First-principles data

According to GGA-PBEsol, Fe2CoNi (P-6m2, no. 187) (under biaxial strain of -1% in the (11-20) plane) has a near-Fermi-level density of states (DOS, window half-width ≈ 0.2 eV) of 1.472 states/eV per atom, a mean Fermi speed of 2.183 10⁵ m/s, a DOS spin polarization near EF of 7.94 %, a highest spin moment of any atom of 1.952 μ_B, a strain energy of 1.745 meV atom⁻¹ and an average of the two in-plane principal stresses (tension taken as positive) of -2.545 GPa.
According to r²SCAN, ScLuAl2O6 (P2_1/c, no. 14) (at 12 GPa) has a cell volume per atom of 10.3 A^3/atom.
At the GGA-PBEsol level, InGaAlP3 (P3m1, no. 156) (cell parameters taken from InGaAlAs3) (remark: doubtful) shows a low-frequency dielectric constant of 15.2.
At the r²SCAN level, ScNbC2 (R-3m, no. 166) (under biaxial strain of +1% in the (0001) plane) shows a near-Fermi-level density of states (DOS, window half-width ≈ 0.2 eV) of 0.140 states/eV per atom.